First-principles data

| compound | symmetry | case | functional | remark | result |
|---|---|---|---|---|---|
| AlF on Al/Ni-terminated NiAl(110) | - | - | detailed balance with unit sticking on rev-vdW-DF2 | this method missed its lab check on binding energies | log10 of the rate constant for desorption in s⁻¹ at 200 °C -6.6; log10 of the rate constant for desorption in s⁻¹ at 300 °C -2.7; log10 of the rate constant for desorption in s⁻¹ at 400 °C 0.0 |
| amorphous indium gallium zinc oxide with an atomic ratio of In:Ga:Zn = 2:1:1 | - | In atom (bonded to 5 O at 2.07 to 2.30 Å), defect-free, quenched sample 3 | r2SCAN with semicore states | such values missed their lab check, which had only other elements; a learned potential made the glass | nuclear quadrupole interaction constant C_Q(¹¹⁵In) -206 MHz |
| a free-standing (011) film of 8 cation layers cut from polar orthorhombic (Pca21) HfO2 | - | polar axis c, with 1 NH3 taken up on each face per 37 Å² cell | PBEsol on r2SCAN+rVV10 geometries | not checked against measurements; includes the effect of the field from its faces' net charge; it may have no barrier to the lower form; only metastable | surface excess energy per unit area relative to the parent crystal and gaseous NH3 at 0 K, averaged over both sides 1.198 J/m²; E_form from bulk monoclinic P21/c and free molecular NH3 at 0 K 407.1 meV per cation |
| cubic Al | Fm-3m | Be substituting for Al at an intrinsic stacking fault (ISF) on (111) | r2SCAN (VASP) | - | Bader charge of Be at the site nearest the fault plane 0.3 e; distance from Be on the site closest to the fault plane to its nearest Al neighbor 2.740 Å; off-center displacement of Be at the site closest to the fault plane 0.04 Å; Bader charge on Be in the bulk-like region far from the fault 0.4 e; minimum Be–Al distance far from the fault plane 2.768 Å; off-center displacement of Be far from the fault 0.00 Å |
| the reactant complex of the gas-phase ligand exchange Ru(EtCp)(dmpd) + AlH3 → RuH(EtCp) + AlH2(dmpd) | - | singlet; dmpd: 2,4-dimethylpentadienyl | r2SCAN-D4//ωB97X-D3(BJ) | not checked against measurements | enthalpy change from the free reactants at 298 K -81.3 kJ/mol |
| gas-phase reaction Al(OH)3 → Al(OH)2 + OH | - | - | a collision-limit estimate on CCSD(T)//PBE0-D3(BJ) | not checked against measurements | upper-bound log10 k(p→∞) at 200 °C, with k in s⁻¹ -41.3; upper-bound log10 k(p→∞) at 300 °C, with k in s⁻¹ -31.0; upper-bound log10 k(p→∞) at 400 °C, with k in s⁻¹ -23.7 |
| an interstitial O2 molecule in amorphous In-Ga-Zn oxide (In:Ga:Zn = 1:3:6) | - | at a site beside a void where it rests at charge 0 as a triplet O2 molecule, with O bonded to no metal, and O bonded to Zn at 2.43 Å | r2SCAN meta-GGA | a learned potential made the glass; not checked against measurements, and a related check on crystals missed; one site in one model | transition level ε(0/2-) measured down from the CBM 0.31 eV; transition level ε(0/-) measured down from the CBM 0.37 eV; transition level ε(-/2-) measured down from the CBM 0.26 eV |
| YNi2Si2 | I4/mmm | - | HSE06 hybrid DFT | not checked against measurements | ballistic conductance per unit area across the (001) plane 0.831 ×10¹⁵ S/m²; ballistic conductance per unit area across the (100) plane 0.664 ×10¹⁵ S/m²; ballistic conductance per unit area across the (110) plane 0.635 ×10¹⁵ S/m²; ballistic conductance per unit area across the (101) plane 0.715 ×10¹⁵ S/m²; ballistic conductance per unit area across the (111) plane 0.665 ×10¹⁵ S/m²; mean ballistic G/A, averaged over all planes 0.735 ×10¹⁵ S/m² |
| tetragonal YB2C2 | P4/mbm | r2SCAN structure | r2SCAN + Boltzmann transport with a constant mean free path | this method missed its lab check | ordinary RH at 295 K (H ∥ a, low-field limit, negative if electron-like) -3.13 ×10⁻¹⁰ m³/C; low-field ordinary Hall coeff. (295 K, B ∥ c, n-type negative) -1.60 ×10⁻¹⁰ m³/C; ordinary ⟨RH⟩ (295 K, B → 0, orientation average) -2.62 ×10⁻¹⁰ m³/C |
| alpha-quartz GeO2 | P3_121 | nearest-neighbor V_O–V_O pair, charge +1, spin 1/2, about C1 symmetry, nucleus: O with 2 Ge at 1.73 to 1.76 Å, 3.88 Å from the atom with the most spin | PBEsol on HSE06 geometries | this charge is never the stable one | Fermi contact hyperfine coupling a_iso of ¹⁷O -16.1 MHz; A_dip(¹⁷O) (A∥ = A_iso + 2A_dip) -8.21 MHz; e²qQ/h for ¹⁷O -7.24 MHz; net unpaired spin inside the atomic Voronoi polyhedron 0.049 electrons |
| monoclinic ZrO2 | - | As_O center, charge 0, spin 1/2, on the O site with 3 Zr at a mean 2.09 Å, about C1 symmetry, nucleus: As with 4 Zr at 2.49 to 2.83 Å and 3 O at 2.60 to 2.81 Å, part of the defect and with the most spin | HSE06 hybrid DFT | this charge is never the stable one; the isotropic part lacks core polarization; in a test radical the isotropic part was over 25% off the all-electron value | isotropic part of the ⁷⁵As hyperfine interaction 23.0 MHz; ⁷⁵As anisotropic HFCC (A∥ − A_iso)/2 222 MHz |
| AlN | - | C_Al center, neutral, 1 unpaired electron, C relaxed off the site, averaged over directions | PBEsol (partly with r2SCAN force constants) + T-matrix and Boltzmann transport | the same calculation in r2SCAN missed its lab check; leaves out scattering by the defect's spin or reorientation | defect density required to reduce the lattice thermal conductivity by 10% at 300 K 1e+19 cm⁻³; defect density required to reduce the lattice thermal conductivity by 50% at 300 K 1.4e+20 cm⁻³ |
| H/Ru(0001) (1 ML, fcc hollow) | - | Ru atom (in HO4Ru; bonded to 4 O) of reacted RuO4 (turned into HO4Ru (with H from the slab, on Ru)), coverage 0.99 per nm² | r2SCAN ΔSCF on r2SCAN+rVV10 geometries | its lab check passed, but had no case like this; other products may be lower; less sure for a transition metal in a compound | Ru 3d5/2 binding energy (referenced to the Fermi level, calibrated to one measured line) 282.83 eV; Ru 3d5/2 chemical shift referenced to the substrate's own Ru 3d5/2 line 2.84 eV; Ru 3d5/2 BE shift from the substrate line (initial-state part only) 2.76 eV; final-state component of the Ru 3d5/2 CLS (referenced to the substrate line) 0.08 eV |
| Ge | - | H_i center, charge +1, no free-carrier scattering, 1e20 defects/cm³, 300 K, relaxation-time approximation | HSE06 (partly with r2SCAN force constants) + T-matrix and Boltzmann transport | the same calculation in r2SCAN missed its lab check on dopants that give free carriers; rough, as an atom is too loosely held to be harmonic | phonon frequency at 50% thermal conductivity accumulation 1.3 THz; mean free path below which phonons carry 50% of the heat 640 nm |
| a-C:H (36% H) containing one added Na atom | - | charge 0, mean over cells' lowest sites | r2SCAN meta-GGA | the glass is a bond-switching model; charge or spin leaves the guest in some cells | Na Bader charge 0.88 e; total spin moment M_tot 1 μB |
| Ge–Ge bond scission by OH⁻ in water for the germanium model cluster Ge(GeH3)2(OH)–GeH3 | - | 3 further explicit waters, etchant at 1 mol/L, associative path | ωB97M-V/SMD//B3LYP-D4 | this method missed its lab check; ωB97M-V's barriers for Ge and SiGe are far above those from measured etch rates | activation free energy at 25 °C (largest rise from the reactants or any earlier minimum) 84.7 kJ/mol; log10 of the per-bond transition state theory rate in s⁻¹ at 25 °C in 1 M etchant -2.0; log_10 of the per-bond second-order Eyring rate constant (M⁻¹ s⁻¹) at 25 °C in the dilute limit -2.0 |
| diamond cubic Si | Fd-3m | Al on Si's site next to In on Si's site, charge -1, spin 1/2, about C3v symmetry, nucleus: Si with 3 Si at 2.34 to 2.35 Å and 1 Al at 2.39 Å, 2.39 Å from the atom with the most spin, mean of 3 alike | PBEsol on HSE06 geometries | - | net unpaired spin inside the atomic Voronoi polyhedron 0.027 electrons |
| hexagonal LaNiIn | P-62m | r2SCAN structure | r2SCAN+SOC | - | ρλ along the a axis at constant λ 23.4 ×10⁻¹⁶ Ω m²; resistivity–mean free path product for transport along c, constant-λ approximation 10.9 ×10⁻¹⁶ Ω m²; resistivity × mean free path (constant MFP, based on direction-averaged conductivity) 16.9 ×10⁻¹⁶ Ω m² |
| cubic CaF2 | Fm-3m | fluorite-type structure, in tension along [100], other stresses relaxed | r2SCAN meta-GGA | past the first instability in r2SCAN | lateral strain in the [010] direction at 27.5% elongation -2.7 %; lateral strain in the [010] direction at 30% elongation -2.6 %; lateral strain in the [010] direction at 32.5% elongation -2.4 %; lateral strain in the [010] direction at 35% elongation -2.1 %; lateral strain in the [010] direction at 37.5% elongation -1.8 %; lateral strain in the [010] direction at 40% elongation -1.5 % |
| Al(C2H5)Cl2 on Al/Ir-terminated IrAl(110) | - | - | rev-vdW-DF2 | - | ZPE change on adsorption 0.01 eV; adsorbate net charge from Bader charge analysis -0.01 e; change in work function due to adsorption of one adsorbate per 1.02 nm² -0.02 eV; wavenumber of the stiffest harmonic adsorbate mode 2980 1/cm |
| β-Si3N4 | - | nearest-neighbor C_Si–H_i pair, net spin 1 μB at charge 0 and 0 μB at charge -1, in a metastable form at charge -1 | HSE06 hybrid DFT | one charge is never the lowest (negative U); it has rearranged away from the named sites; such energies were too low in their lab check | vertical emission energy for radiative capture of an electron by the defect in charge state 0 0.59 eV; E_opt (vertical), electron photoionization to the conduction band from charge -1 3.24 eV; Eem^vert (h⁺ capture, initial q = -1) 2.53 eV; E_opt (vertical), hole photoionization to the valence band from charge 0 5.18 eV |
| amorphous InGaZnO4 with a low mass density of 5.24 g cm⁻³ | - | hydroxyl's H at an O vacancy holding two H (charge +2) | r2SCAN meta-GGA | such values missed their lab check, which had only other elements; a learned potential made the glass; some sites include a lasting rearrangement of the glass | ²H C_Q magnitude (mean of 8 sites) 0.263 MHz; ²H nuclear quadrupole coupling constant C_Q (absolute value, minimum over 8 sites) 0.180 MHz; ²H nuclear quadrupole coupling constant C_Q (absolute value, maximum over 8 sites) 0.310 MHz; SD (1σ) of abs(C_Q) for ²H over 8 sites 0.045 MHz |
| Sn_2 cluster supported on a WSe2 monolayer | - | lowest flat-lying form | r2SCAN+rVV10 | - | smallest Sn-Sn separation within the cluster 2.80 Å; d_min to surface Se 2.73 Å; sum of the Bader charges of the cluster atoms 0.24 e; net Hirshfeld spin moment of the cluster 0.0 μB; E_adh, frozen free-cluster reference (positive = bound) 1.06 eV |
| Al2O3/Al0.25Ga0.75N(0001) stack | - | Al atom (bonded to 3 O at 1.75 to 1.83 Å and 1 Al at 2.54 Å; 1.5 Å from the defect's centre; 3.1 Å into the amorphous Al2O3 from the interface at the N face (000-1) of Al0.25Ga0.75N) at an O vacancy (charge 0; 2.9 Å into the amorphous Al2O3 from the interface at the N face (000-1) of Al0.25Ga0.75N) in a stack | HSE06 hybrid DFT | one small model of the interface; the glass has partly ordered | q_Al (IAO, ground state) 0.92 e |